Calculated properties

Calculations on an ordered alloy with Ga on 1 of 16 C sites in carbon (C) (No. 227) (neutral C15Ga cell of symmetry F-43m, in shear on (111) along [11-2], other stresses relaxed) with DFT (r2SCAN) yield a volume strain ε$_{V}$ under 21% applied shear strain of 0.9 %, a volume strain ε$_{V}$ under 22.8% applied shear strain of 1.2 %, a volume strain ε$_{V}$ under 23.6% applied shear strain of 1.4 % and a volume strain ε$_{V}$ under 24.1% applied shear strain of 1.9 %. With DFT (r2SCAN), we obtain for GaAs (F-43m) (in shear on (001) along [100], other stresses relaxed) a volume strain ε$_{V}$ under 1.4% applied shear strain of 0.0 %, a volume strain ε$_{V}$ under 3.5% applied shear strain of 0.0 %, a volume strain ε$_{V}$ under 7% applied shear strain of 0.1 %, a volume strain ε$_{V}$ under 10.5% applied shear strain of 0.3 %, a volume strain ε$_{V}$ under 14% applied shear strain of 0.4 % and a volume strain ε$_{V}$ under 17.5% applied shear strain of 0.8 %. With DFT (r2SCAN), we obtain for niobium metal (Nb) (No. 229) (in shear on (112) along [-1-11], other stresses relaxed) a volume strain ε$_{V}$ under 1.4% applied shear strain of 0.0 %. Calculations on aluminum nitride (AlN) (No. 186) (wurtzite structure, under a constant hydrostatic pressure of 4 GPa, in shear on (0001) along [1-100], other stresses relaxed, stress and strain counted from the hydrostatic state) with DFT (r2SCAN) yield a volume strain ε$_{V}$ under 21% applied shear strain of -1.0 %, a volume strain ε$_{V}$ under 24.5% applied shear strain of -1.6 %, a volume strain ε$_{V}$ under 28% applied shear strain of -2.3 % and a volume strain ε$_{V}$ under 31.5% applied shear strain of -3.3 %. Calculations on Cu (Fm-3m) (under a constant hydrostatic pressure of 8 GPa, in tension along [111], other stresses relaxed, stress and strain counted from the hydrostatic state) with DFT (r2SCAN) (remark: past the first instability in r2SCAN) yield a volume change at 12.5% tensile strain of 7.4 %, a volume change at 15% tensile strain of 9.2 %, a volume change at 17.5% tensile strain of 11.0 %, a volume change at 20% tensile strain of 12.8 %, a volume change at 22.5% tensile strain of 14.8 % and a volume change at 25% tensile strain of 16.6 %. With DFT (r2SCAN), we obtain for ruthenium aluminide (RuAl) (No. 221) (in compression along [111], other stresses relaxed) (remark: past the first instability in r2SCAN) a relative volume change at 12% compressive strain of -6.6 %, a relative volume change at 14% compressive strain of -7.6 %, a relative volume change at 16% compressive strain of -8.7 %, a relative volume change at 18% compressive strain of -9.6 %, a relative volume change at 20% compressive strain of -10.4 % and a relative volume change at 22% compressive strain of -11.3 %. With DFT (r2SCAN), we obtain for TiN (Fm-3m) (in uniaxial strain normal to (111), lateral lattice held) (remark: past the first instability in r2SCAN) a volume change at 51% tensile strain of 51.0 %. With DFT (r2SCAN), we obtain for tantalum metal (Ta) (No. 229) (in shear on (110) along [1-11], other stresses relaxed) (remark: the structure may change to another form before the highest stress) a volume strain ε$_{V}$ under 12.2% applied shear strain of 0.4 %, a volume strain ε$_{V}$ under 14% applied shear strain of 0.6 %, a volume strain ε$_{V}$ under 17.5% applied shear strain of 0.9 %, a volume strain ε$_{V}$ under 21% applied shear strain of 1.3 %, a volume strain ε$_{V}$ under 22.8% applied shear strain of 1.4 % and a volume strain ε$_{V}$ under 24.5% applied shear strain of 1.5 %. Calculations on GaN (P63mc) (wurtzite structure, under a constant hydrostatic pressure of 8 GPa, in shear on (0001) along [1-100], other stresses relaxed, stress and strain counted from the hydrostatic state) with DFT (r2SCAN) yield a volume strain ε$_{V}$ under 1.4% applied shear strain of 0.0 %, a volume strain ε$_{V}$ under 3.5% applied shear strain of 0.0 %, a volume strain ε$_{V}$ under 7% applied shear strain of -0.1 %, a volume strain ε$_{V}$ under 10.5% applied shear strain of -0.3 %, a volume strain ε$_{V}$ under 14% applied shear strain of -0.5 % and a volume strain ε$_{V}$ under 17.5% applied shear strain of -0.8 %. Calculations on tungsten (W) (No. 229) (in uniaxial strain normal to (110), lateral lattice held) with DFT (r2SCAN) yield a volume change at 1.2% tensile strain of 1.2 %, a volume change at 3% tensile strain of 3.0 %, a volume change at 6% tensile strain of 6.0 %, a volume change at 9% tensile strain of 9.0 %, a volume change at 12% tensile strain of 12.0 % and a volume change at 15% tensile strain of 15.0 %. With DFT (r2SCAN), we obtain for zinc(II) oxide (ZnO) (No. 186) (wurtzite structure, in tension along [2-1-10], other stresses relaxed) a volume change at 1% tensile strain of 0.3 %, a volume change at 2.5% tensile strain of 0.6 %, a volume change at 5% tensile strain of 0.9 %, a volume change at 7.5% tensile strain of 1.1 %, a volume change at 10% tensile strain of 1.0 % and a volume change at 12.5% tensile strain of 0.6 %. With DFT (r2SCAN), we obtain for indium(III) phosphide (InP) (No. 216) (in compression along [110], other stresses relaxed) a relative volume change at 0.8% compressive strain of -0.4 %, a relative volume change at 2% compressive strain of -0.9 %, a relative volume change at 4% compressive strain of -1.9 %, a relative volume change at 6% compressive strain of -3.0 %, a relative volume change at 8% compressive strain of -4.1 % and a relative volume change at 10% compressive strain of -5.3 %. Calculations on tungsten disilicide (WSi$_{2}$) (No. 139) (C11b structure, in biaxial tension in (110), equal strains in the plane, free along its normal) with DFT (r2SCAN) (remark: past the first instability in r2SCAN) yield a relative volume change at 10% biaxial strain of 17.3 %, a relative volume change at 12% biaxial strain of 20.9 %, a relative volume change at 14% biaxial strain of 24.4 %, a relative volume change at 16% biaxial strain of 27.9 % and a relative volume change at 18% biaxial strain of 31.0 %. With DFT (r2SCAN), we obtain for aluminum (Al) (No. 225) (in shear on (001) along [100], other stresses relaxed) a volume strain ε$_{V}$ under 1.4% applied shear strain of 0.0 %, a volume strain ε$_{V}$ under 3.5% applied shear strain of 0.1 %, a volume strain ε$_{V}$ under 7% applied shear strain of 0.5 %, a volume strain ε$_{V}$ under 10.5% applied shear strain of 1.2 % and a volume strain ε$_{V}$ under 14% applied shear strain of 1.9 %. With DFT (r2SCAN), we obtain for Ir (Fm-3m) (in tension along [211], other stresses relaxed) a volume change at 1% tensile strain of 0.5 %, a volume change at 2.5% tensile strain of 1.4 % and a volume change at 5% tensile strain of 2.8 %. Calculations on gold (Au) (No. 225) (in shear on (110) along [1-10], other stresses relaxed) with DFT (r2SCAN) yield a volume strain ε$_{V}$ under 17.5% applied shear strain of 0.3 %, a volume strain ε$_{V}$ under 21% applied shear strain of 0.4 % and a volume strain ε$_{V}$ under 24.5% applied shear strain of 0.4 %. Calculations on silicon (Si) (No. 227) (in shear on (111) along [11-2], other stresses relaxed) with DFT (r2SCAN) yield a volume strain ε$_{V}$ under 42% applied shear strain of -6.8 % and a volume strain ε$_{V}$ under 45.5% applied shear strain of -7.9 %. With DFT (r2SCAN), we obtain for gallium(III) phosphide (GaP) (No. 216) (in tension along [111], other stresses relaxed) a volume change at 15% tensile strain of 11.9 % and a volume change at 17.5% tensile strain of 14.4 %. Calculations on BTO (BaTiO$_{3}$) (No. 99) (tetragonal perovskite structure, in shear on (010) along [001], other stresses relaxed) with DFT (r2SCAN) (remark: in r2SCAN the structure is unstable, or nearly so, even before it's strained) yield a volume strain ε$_{V}$ under 1.4% applied shear strain of 0.4 %, a volume strain ε$_{V}$ under 1.92% applied shear strain of 0.5 %, a volume strain ε$_{V}$ under 2.4% applied shear strain of 0.5 %, a volume strain ε$_{V}$ under 3.5% applied shear strain of 0.7 %, a volume strain ε$_{V}$ under 7% applied shear strain of 1.5 % and a volume strain ε$_{V}$ under 10.5% applied shear strain of 2.9 %. Calculations on nickel monosilicide (NiSi) (No. 62) (MnP-type structure, axes b < a < c, in biaxial tension in (001), equal strains in the plane, free along its normal) with DFT (r2SCAN) yield a relative volume change at 0.8% biaxial strain of 0.9 %, a relative volume change at 2% biaxial strain of 2.1 %, a relative volume change at 4% biaxial strain of 3.8 %, a relative volume change at 6% biaxial strain of 4.9 %, a relative volume change at 8% biaxial strain of 5.6 % and a relative volume change at 9% biaxial strain of 6.2 %. With DFT (r2SCAN), we obtain for titanium disilicide (TiSi$_{2}$) (No. 70) (C54 structure, axes b < a < c, in tension along [010], other stresses relaxed) a volume change at 15% tensile strain of 12.2 %, a volume change at 17.5% tensile strain of 14.2 %, a volume change at 20% tensile strain of 16.0 % and a volume change at 22.5% tensile strain of 17.7 %. With DFT (r2SCAN), we obtain for purple gold (AuAl$_{2}$) (No. 225) (fluorite-type structure, in tension along [110], other stresses relaxed) a volume change at 15% tensile strain of 8.2 %, a volume change at 17.5% tensile strain of 9.6 %, a volume change at 20% tensile strain of 11.1 %, a volume change at 22.5% tensile strain of 12.6 % and a volume change at 25% tensile strain of 14.2 %. With DFT (r2SCAN), we obtain for ruthenium metal (Ru) (No. 194) (under a constant hydrostatic tension of 2 GPa, in tension along [0001], other stresses relaxed, stress and strain counted from the hydrostatic state) a volume change at 1% tensile strain of 0.5 %, a volume change at 2.5% tensile strain of 1.4 % and a volume change at 5% tensile strain of 3.0 %. With DFT (r2SCAN), we obtain for molybdenum disilicide (MoSi$_{2}$) (No. 139) (C11b structure, in compression along [100], other stresses relaxed) (remark: past the first instability in r2SCAN) a relative volume change at 12% compressive strain of -6.4 %, a relative volume change at 14% compressive strain of -6.8 %, a relative volume change at 15.1% compressive strain of -6.7 %, a relative volume change at 16% compressive strain of -6.6 %, a relative volume change at 16.2% compressive strain of -1.8 % and a relative volume change at 16.5% compressive strain of -1.1 %. With DFT (r2SCAN), we obtain for lithium tantalate (LiTaO$_{3}$) (No. 161) (LiNbO3-type structure, in shear on (0001) along [2-1-10], other stresses relaxed) a volume strain ε$_{V}$ under 15.8% applied shear strain of 4.1 % and a volume strain ε$_{V}$ under 17.5% applied shear strain of 5.6 %. With DFT (r2SCAN), we obtain for tantalum mononitride (TaN) (No. 187) (WC-type structure, in biaxial tension in (0001), equal strains in the plane, free along its normal) (remark: past the first instability in r2SCAN) a relative volume change at 16% biaxial strain of 29.9 %, a relative volume change at 18% biaxial strain of 34.0 %, a relative volume change at 20% biaxial strain of 38.2 %, a relative volume change at 22% biaxial strain of 42.4 %, a relative volume change at 24% biaxial strain of 46.7 % and a relative volume change at 26% biaxial strain of 50.9 %. Calculations on gallium(III) oxide (Ga$_{2}$O$_{3}$) (No. 12) (β-gallia-type structure, axes b < c < a, β = 104°, in compression along [100], other stresses relaxed) with DFT (r2SCAN) yield a relative volume change at 10% compressive strain of -4.8 % and a relative volume change at 12% compressive strain of -5.9 %. With DFT (r2SCAN), we obtain for silicon dioxide (SiO$_{2}$) (No. 152) (α-quartz structure, in tension along [0001], other stresses relaxed) (remark: past the first instability in r2SCAN) a volume change at 47.5% tensile strain of 15.9 %. Calculations on Si3N4 (P63/m) (β-Si3N4-type structure, in tension along [2-1-13], other stresses relaxed) with DFT (r2SCAN) yield a volume change at 15% tensile strain of 5.2 %, a volume change at 17.5% tensile strain of 5.6 %, a volume change at 19.2% tensile strain of 5.3 % and a volume change at 20% tensile strain of 4.7 %. Calculations on cerium dioxide (CeO$_{2}$) (No. 225) (fluorite-type structure, in shear on (001) along [110], other stresses relaxed) with DFT (r2SCAN) (remark: past the first instability in r2SCAN) yield a volume strain ε$_{V}$ under 24.5% applied shear strain of 3.9 %, a volume strain ε$_{V}$ under 28% applied shear strain of 5.0 %, a volume strain ε$_{V}$ under 29.8% applied shear strain of 5.7 %, a volume strain ε$_{V}$ under 31.5% applied shear strain of 6.2 % and a volume strain ε$_{V}$ under 35% applied shear strain of 7.7 %. Calculations on hafnia (HfO$_{2}$) (No. 14) (baddeleyite structure, axes a < b < c, β = 100°, in shear on (110) along [001], other stresses relaxed) with DFT (r2SCAN) yield a volume strain ε$_{V}$ under 13.6% applied shear strain of 0.3 %. Calculations on LiNbO3 (R3c) (LiNbO3-type structure, in biaxial tension in (10-10), equal strains in the plane, free along its normal) with DFT (r2SCAN) yield a relative volume change at 6.9% biaxial strain of 10.9 %, a relative volume change at 8% biaxial strain of 12.9 % and a relative volume change at 10% biaxial strain of 16.2 %.